Simulation summary

Calculations on an ordered monolayer of the thiol C6H6S (R-SH → RS* + ½ H2, R = phenyl) on (111) face of bare iridium (coverage 3.93 molecules nm⁻², 2 per surface cell) with BEEF-vdW on rev-vdW-DF2 geometries (remark: not checked against measurements) yield a substrate work function before coating of 5.73 eV. Calculations on the complex formed by a native O interstitial and Hf-site Si in ferroelectric orthorhombic HfO2 (charge +1, spin 1/2, about C1 symmetry, nucleus: O with 1 O at 1.31 Å, 1 Si at 1.81 Å and 1 Hf at 2.87 Å, part of the defect and with the most spin) with r2SCAN on HSE06 geometries (remark: the electron may be partly the host's own) yield a nuclear quadrupole coupling constant of ¹⁷O of 12.5 MHz and an atomic spin population (Voronoi partitioning) of 0.505 electrons. With HSE06, we obtain for the complex formed by N-site P and N-site As in GaN (charge +1, spin 1/2, about C1 symmetry, nucleus: As with 4 Ga at 2.29 to 2.35 Å, part of the defect and with the most spin) an eQV_zz/h at the ⁷⁵As nucleus of 169 MHz, a quadrupolar asymmetry parameter η_Q of 0.21, an atomic spin population (Voronoi partitioning) of 0.302 electrons, a s-projected spin magnetization within the atom's PAW sphere of 0.008 electrons, a p-orbital spin population in the atom's PAW sphere of 0.187 electrons and a d-orbital spin population in the atom's PAW sphere of 0.003 electrons. With PBEsol, we obtain for interstitial Be in GaAs (lowest-energy state along the hop path) (remark: the same calculation in r2SCAN missed its lab check) a diagonal component of the isotropic elastic dipole tensor, P_11 = P_22 = P_33 (charge state +2, E_F at VBM, positive for lattice expansion) of 5.0 eV. With PBEsol on r2SCAN+rVV10 geometries, we obtain for a freestanding Hf0.5Zr0.5O2 membrane with (-111) faces and 6 cation layers, derived from the monoclinic P21/c polymorph (Hf and Zr in alternate planes, with 2 H2O taken up on each face, doped with 2 Y for Hf and 1 O vacancy per 44 Å² cell, dopants in the second cation layer at the face with the higher vacuum level before doping) (remark: the same calculation in r2SCAN+rVV10 missed its lab check) a dopant segregation energy E_seg referenced to the film's middle layers (negative when segregation is favoured) of -0.155 eV per Y. With r2SCAN ΔSCF on HSE06 geometries, we obtain for an O atom (bonded to 3 Al at 1.76 to 1.79 Å; 4.6 Å from the defect's centre; 3.4 Å into the amorphous Al2O3 from the interface) at an O vacancy (charge 0; 5.1 Å into the amorphous Al2O3 from the interface) in a stack of amorphous HfO2 film on amorphous Al2O3 (remark: atoms' shifts narrowly missed their lab check; one small model of the interface) an O 1s chemical shift relative to the same atom in the absence of the defect of -0.16 eV. With PBEsol, we obtain for a single Co adatom on one layer of pseudomorphic Ru on Mo(110) (remark: the same calculation in r2SCAN+rVV10 missed its lab check on metal adatoms; the adatom is partly embedded, or the surface buckles under it; probably depends on the cell's size; the added element's arrangement is assumed) an adatom adsorption energy, E_ads = E(slab+atom) − E(slab) − E(atom) of -4.924 eV. Calculations on the reaction La-O + CH3OH → La-OCH3 + H-O of one molecule with one La-O bond in a-La2Si2O7 (at one 2.36 Å bond picked for a low transition state, with the attacked La bonded to 6 O, and the leaving O to 1 Si and 2 La at angles of 101° and 165° to the bond, at the transition state) with r2SCAN+rVV10 (remark: a learned potential made the glass; other bonds change too) yield a Bader charge on La at the site of attack of 2.14 e, a Bader charge on the leaving O atom of -1.53 e, a Bader charge q of the O from the incoming molecule of -1.23 e and a Bader charge on the transferred H atom of 0.64 e. Calculations on polar orthorhombic (Pca21) HfO2 with Y on 6.25% of the cation sites and compensating vacancies on 1.56% of the O sites ((111) film at -1% biaxial strain, one quasi-random Hf30Y2O63 cell, uniform polarization reversal with the polar and spacer layers swapping roles) with r2SCAN+rVV10 yield a volume per cation site at the transition state of 33.16 Å^3 and a calculated band-gap energy (at the transition state) of 4.2 eV. With HSE06, we obtain for the complex formed by interstitial Cu and Al-site Mg in α-Al2O3 (R-3c) (minimum-energy configuration at every charge state) (remark: not checked against measurements) a trace of the relaxation volume tensor for q = +1, E_F at the VBM of 13.7 Å^3 and a relaxation volume for q = +1, E_F at the CBM of 21.9 Å^3. Calculations on a Si atom (bonded to O and 3 C) of intact adsorbed SiMe3(OMe) on TiSi2(001) (Strukturbericht C54, clean surface) (0.64 nm⁻² coverage) with PBEsol ΔSCF on r2SCAN+rVV10 geometries (remark: not checked against measurements; the thin slab distorts; the surface is metastable, as it has a lower form; at best metastable, as a reacted form is lower; a bond of the surface opens; the hole is probably overscreened in this small cell) yield a core-level Si 2p3/2 binding-energy shift (relative to Si bonded to O and 3 C in gaseous SiMe3(OMe), after adding the adsorbate-free surface's work function) of -0.30 eV. With r2SCAN-D4/SMD//B3LYP-D4 with 12 explicit outer waters, we obtain for the aqueous half-reaction [TiCl(OH)(H2O)4]²⁺ + e⁻ ⇌ [TiCl(OH)(H2O)4]⁺ (remark: the method's mean absolute error on like measurements is 0.30 V) a standard reduction potential vs. SHE of -0.36 V. With HSE06 on r2SCAN geometries, we obtain for an O atom (bonded to 1 Ga and 3 Zn; 3.06 Å from the defect) at interstitial H (charge -1; as H on metal; nearest metals Zn at 1.7 Å, Ga at 1.7 Å, Ga at 2.8 Å, Ga at 3.0 Å and Ga at 3.4 Å) in Ga-Zn-O in the amorphous phase (Ga:Zn at. ratio 2:1) (remark: such values missed their lab check; a learned potential made the glass; usually not the lowest form at this charge) an electric quadrupole coupling constant C_Q of the O-17 nucleus of 2.06 MHz. Calculations on the reaction Ni(tmeda)Cl2* → Ni(tmeda)Cl* + Cl* on Al/Ni-terminated NiAl(110) precovered with 3.0 CH3CH(CH2)CH3 per nm² (1.64 nm² cell, tmeda: tetramethylethylenediamine) with harmonic transition-state theory on RPBE//rev-vdW-DF2 (remark: the barrier may be far too high, as the path may not begin at the reactant's lowest pose; may be too fast, as any rise to the separated fragments isn't counted; may be bound too weakly, as this method favours another spin; the reactant is unbound in this method, so this means little) yield a log₁₀ of the forward rate constant k_f (s⁻¹) at 200 °C of -5.8, a log₁₀ of the forward rate constant k_f (s⁻¹) at 300 °C of -2.6 and a log₁₀ of the forward rate constant k_f (s⁻¹) at 400 °C of -0.4. With optB88-vdW//rev-vdW-DF2, we obtain for Ni(PF3)4 adsorbed on Ni/Si-terminated NiSi(111) precovered with 5.2 Cl per nm² (1.54 nm² cell) (remark: the same calculation in rev-vdW-DF2 missed its lab check on clean surfaces; the search may have missed a lower arrangement of the layer) an energy of adsorption (negative = exothermic) of -0.77 eV and a change in adsorption energy relative to the clean surface (positive = weaker binding) of -0.03 eV. With CCSD(T)//ωB97X-D3(BJ), we obtain for the gas-phase oxidative addition RhCl(PF3) + GeH4 → RhH(GeH3)Cl(PF3) (remark: the same calculation in ωB97M-V missed its lab check on activation energies; a lower saddle may exist; its basis overbinds saddles with such heavy atoms, so the barrier is probably too low) a TS enthalpy at 298 K vs. separated reactants (triplet path, step 2 of 2) of 37.2 kJ mol⁻¹. Calculations on a-Ru48Mo12N40 (structure obtained by quenching the liquid) with LDA on PBEsol geometries (remark: some light atoms bonded to each other; not fully relaxed; a learned potential made the glass) yield a D(E_F) of 0.62 states/(eV atom). With r2SCAN, we obtain for a Si dangling bond (backed by two Si and one Ge, a centre of the Pb family) near the interface of SiO2 on Si0.75Ge0.25(001) strained to Si (0.9 Å into the Si0.75Ge0.25 from interface 1, total charge +1, reaction: Si-H → H in one of that atom's back bonds) (remark: one path at one site in one model; a carrier stays in the bands, so the reacting atoms have another charge; only H's modes are counted, with one too many at the saddle; the same calculation in HSE06 missed its lab check) a ZPE(TS) − ZPE(initial state), H isotope of 0.000 eV, a zero-point energy of the transition state minus that of the reactant state, with deuterium of 0.000 eV, a ΔE_ZPE,rev (H) of -0.007 eV, a change in reverse barrier height due to zero-point energy, D case of -0.005 eV, a ZPE correction to the reaction energy (H) of 0.007 eV and a difference in zero-point energy between products and reactants, with deuterium of 0.005 eV. With r2SCAN-D4/SMD//B3LYP-D4 with no outer waters, we obtain for the aqueous conversion of [Ag(C2O4)2]³⁻ (roughly T-shaped, singlet, ligand bound by 3 carboxyl O) to [Ag(C2O4)2]³⁻ (tetrahedral, singlet, ligand bound by 4 carboxyl O) (ligand, in any protonation state: oxalate) (remark: not checked against measurements) a standard Gibbs free energy change at 25 °C of 3.2 kJ mol⁻¹. Calculations on RuCl4 on Ru/Si-terminated RuSi(110) (CsCl type) with 4.1 I/nm² precoverage (A = 0.97 nm²) with optB88-vdW//rev-vdW-DF2 (remark: the same calculation in rev-vdW-DF2 missed its lab check on clean surfaces; the layer rearranges into a higher form than its reference, and a lower one may exist; an adsorbed state may be short-lived) yield an energy of adsorption (negative = exothermic) of -2.92 eV and a change in adsorption energy relative to the clean surface (positive = weaker binding) of 1.35 eV. Calculations on Ga-site Ce in monoclinic Ga2O3 (Ga(oct) site, q = +1, N_def = 1×10²⁶ m⁻³, no scattering by free electrons or holes, cell edges a > c > b) with PBEsol (partly with r2SCAN force constants) + T-matrix and Boltzmann transport (remark: the same calculation in r2SCAN missed its lab check on dopants that give free carriers; the defect's scattering is probably a little low) yield a lattice thermal conductivity κ_lat in the [100] direction at 300 K of 9.10 W/(m·K), a lattice thermal conductivity along the b axis at 300 K of 15.3 W/(m·K) and a phonon thermal conductivity normal to the (001) plane at 300 K of 11.6 W/(m·K). With DD-PBE0 on HSE06 geometries, we obtain for the complex formed by a substitutional Te impurity and a substitutional S impurity in Si (charge +1, spin 1/2, about Cs symmetry, nucleus: Si with 4 Si at 2.35 to 2.36 Å, 3.85 Å from the atom with the most spin, mean of 2 alike) (remark: probably depends on the cell's size; sensitive to the k-mesh) an atomic spin population (Voronoi partitioning) of 0.008 electrons. With r2SCAN, we obtain for an O atom (bonded to 2 Ga and 2 Zn; to 2 Ga and 1 Zn without the defect; 2.56 Å from the defect) at interstitial H (charge -1; as H on metal; nearest metals Ga at 1.5 Å, Zn at 2.8 Å, Zn at 2.9 Å, Ga at 3.1 Å and Ga at 3.2 Å) in Ga-Zn-O in the amorphous phase (Ga:Zn at. ratio 1:1) (remark: not checked against measurements; a learned potential made the glass; usually not the lowest form at this charge; without the cell's charged background, about 0.2 eV higher per unit of positive charge; with the core hole its sign may differ) an initial-state O 1s binding energy relative to the average for oxygen in the defect-free film of -0.23 eV and an initial-state contribution to the O 1s binding energy shift, referenced to the same atom with no defect present of -0.41 eV. With r2SCAN+rVV10, we obtain for a gain peak (mostly the O-H stretch of hydrogen-bonded OH bonded to Si; the higher in wavenumber of 2 such) in the infrared difference spectrum (after less before, reacting groups only, field normal to the surface, 20 cm-1 line width) of the step O-H* + Hf(OiPr)4 → O-Hf(OiPr)3* + iPrOH on alpha-cristobalite SiO2 (101) surface carrying 4.9 × 10¹⁴ single silanols/cm² (simulation cell of 1.6 nm²) (remark: such values missed their lab check in r2SCAN+rVV10; the product may have lower forms) a harmonic vibrational frequency of 3475 1/cm. With r2SCAN, we obtain for an In atom (neighbours O at 2.12, 2.15 and 2.17 Å; H at 1.78 Å; nearest metal Ga at 3.34 Å; 1.78 Å from the defect) at an O vacancy with one H 2.6 Å away (charge 0; as H on metal; the missing O was bonded to 4 In; the metals nearest to the vacant site are In at 2.1 Å, In at 2.2 Å, In at 2.6 Å, In at 2.7 Å and Ga at 3.6 Å) in a-InGaZnO4 at a low density of 5.53 g/cm³ (remark: a learned potential made the glass; this form is never the stable one in HSE06) a s-projected atomic spin population (PAW sphere) of 0.022 electrons, a p-orbital spin population in the atom's PAW sphere of 0.061 electrons and a d-orbital spin population in the atom's PAW sphere of 0.008 electrons. With HSE06//r2SCAN+rVV10, we obtain for initially bare Ge(100), with buckled dimers (p(2×2)), after adsorbing 1.6 S per nm² (1.28 nm² cell) (remark: a rebuilt layer, which a real surface needn't reach; r2SCAN+rVV10 missed its lab check on level shifts) a shift of the vacuum level from the unmodified surface, relative to the potential deep in the slab of 0.11 eV. With HSE06, we obtain for the complex formed by a C monovacancy and Si-site Sc in 4H-SiC (minimum-energy configuration at every charge state) (remark: not checked against measurements) a formation energy change ΔE_form of the defect in charge state 0 for a -1.5% hydrostatic change in cell volume of 101 meV, a formation energy change ΔE_form of the defect in charge state 0 for a +1.5% hydrostatic change in cell volume of -109 meV, an E_form(ε_biax = -2%) − E_form(ε_biax = 0), (001) plane, q = 0 of 114 meV, an E_form(ε_biax = +2%) − E_form(ε_biax = 0), (001) plane, q = 0 of -232 meV, a formation enthalpy change of the defect in charge state 0 with uniaxial loading along [100] to -1% strain, preferred orientation of -46 meV and a formation enthalpy change of the defect in charge state 0 with uniaxial loading along [100] to +1% strain, preferred orientation of -72 meV. With LAK on r2SCAN geometries, we obtain for an In atom (bonded to 5 O; 3.99 Å from the defect) at an O vacancy with two H 4.1 and 4.2 Å away (charge 0; as two H on metals; the missing O was bonded to 4 In; the metals nearest to the vacant site are In at 2.3 Å, In at 2.6 Å, In at 2.6 Å, In at 2.8 Å and Zn at 3.0 Å) in In-Zn-O in the amorphous phase (In:Zn at. ratio 1:2) (remark: such values missed their lab check, which had only other elements; a learned potential made the glass) a ¹¹⁵In quadrupolar coupling constant C_Q of 225 MHz. With HSE06, we obtain for a Ga dangling bond (backed by two As and one O) with added OH near the interface of Al2O3 on cation-terminated In0.5Ga0.5As(001) (In0.5Ga0.5As side of interface 2 with Al2O3 (lower In0.5Ga0.5As(001) face, cation-terminated), distance 0.3 Å) (remark: one site in one model; the site was built around H, so may be tight; a lower structure may be missing; the passivant also bonds to other atoms; not checked against measurements) an OH binding energy (positive = bound) vs. the free radical, charge state 0 before and after of 4.32 eV, a ΔE_b (positive if bound) relative to a free OH radical for E_F = E_VBM(In0.5Ga0.5As) of 3.15 eV, an E_b (>0 bound, free OH radical reference) at midgap E_F of In0.5Ga0.5As of 3.41 eV and an OH removal energy to a free OH radical with E_F at the In0.5Ga0.5As conduction-band minimum of 3.67 eV. Calculations on the reaction Cl(g) → Cl(surface) on Ru(10-10) slab, initially bare, with Cl surface coverage of 2.2 atoms per square nanometre (cell area 0.92 nm²) with rev-vdW-DF2//r2SCAN+rVV10 (remark: r2SCAN+rVV10 missed its lab check; its electronic state is in doubt; r2SCAN+rVV10's magnetism here may be an artefact) yield an average ΔE of reaction over the coverage range from zero to the present coverage of -4.04 eV. Calculations on one impact of a neutral 15 eV Ar atom on monolayer of WSe2 (incident along the normal, on a line that passes 0.51 Å from Se at the top and 1.48 Å from W 1.7 Å below the top, slab at 0 K) with r2SCAN molecular dynamics (remark: not checked against measurements; one trajectory, not a mean) yield a no. of slab bonds still broken at the end of 0.00. Calculations on the reaction Rh(EtCp)(CO)2* + O* → Rh(cyclo[C(CHCH3)CHCHCHCH])(CO)2* + OH* on Rh(111) precovered with 7.6 O per nm² (A = 1.57 nm²) with rev-vdW-DF2 (remark: the layer has a lower arrangement that the search missed; the layer rearranges into a higher form than its reference, and a lower one may exist; the search may have missed a lower arrangement of the layer) yield a r(C···H) of the scissile bond in the transition structure of 1.40 angstrom, a r(H···O) of the newly forming bond in the transition structure of 1.17 angstrom, a ν‡ (magnitude of the imaginary frequency, fixed slab) of 1097 1/cm, a Bader charge on the adsorbate in the transition state (net) of -0.27 e and a ZPE(TS) − ZPE(reactant state) of -0.18 eV.